1. Fe2InSnO6 (space group P1), at 600 K: r2SCAN+U upper cut-off frequency enclosing 50% of the integrated spectral thermal conductivity κ(ω) 63 cm^-1, upper cut-off frequency enclosing 90% of the integrated spectral thermal conductivity κ(ω) 169 cm^-1
2. CoIn2GeO6 (space group R3), at 300 K: r2SCAN+U upper cut-off frequency enclosing 50% of the integrated spectral thermal conductivity κ(ω) 61 cm^-1, upper cut-off frequency enclosing 90% of the integrated spectral thermal conductivity κ(ω) 146 cm^-1
3. BaMgSnSb2 (space group Cmc21, orthorhombic), 300 K: r2SCAN+rVV10 upper cut-off frequency enclosing 50% of the integrated spectral thermal conductivity κ(ω) 32 cm^-1, upper cut-off frequency enclosing 90% of the integrated spectral thermal conductivity κ(ω) 76 cm^-1
4. Ag2PdPt3S8 (space group P2/m, monoclinic), 300 K: r2SCAN upper cut-off frequency enclosing 50% of the integrated spectral thermal conductivity κ(ω) 36 cm^-1, upper cut-off frequency enclosing 90% of the integrated spectral thermal conductivity κ(ω) 130 cm^-1
5. CdBeTe2 (space group Pna21, orthorhombic), 600 K: r2SCAN+rVV10 upper cut-off frequency enclosing 50% of the integrated spectral thermal conductivity κ(ω) 27 cm^-1, upper cut-off frequency enclosing 90% of the integrated spectral thermal conductivity κ(ω) 89 cm^-1
6. Gd3NCl6 (space group P-1), at 300 K: r2SCAN upper cut-off frequency enclosing 50% of the integrated spectral thermal conductivity κ(ω) 26 cm^-1, upper cut-off frequency enclosing 90% of the integrated spectral thermal conductivity κ(ω) 214 cm^-1
7. Nb3Se4 (space group P63/m, hexagonal), 300 K: r2SCAN upper cut-off frequency enclosing 50% of the integrated spectral thermal conductivity κ(ω) 55 cm^-1, upper cut-off frequency enclosing 90% of the integrated spectral thermal conductivity κ(ω) 131 cm^-1
8. Tl2Ti(IO3)6 (space group R-3), at 300 K: r2SCAN upper cut-off frequency enclosing 50% of the integrated spectral thermal conductivity κ(ω) 26 cm^-1, upper cut-off frequency enclosing 90% of the integrated spectral thermal conductivity κ(ω) 280 cm^-1